Calculated properties

r2SCAN meta-GGA run on Sr4Zn2AlSi5 (space group P-6m2), Ag_Zn defect, 1 in 6 finished: ⟨d⟩ from the doped site to its 3 NNs = 2.495 Å, volume change per atom = 0.629 %
r2SCAN+D3(BJ) run on In3Se2S (space group C2/m), P_S defect, 1 in 6 finished: ⟨d⟩ from the doped site to its 3 NNs = 2.576 Å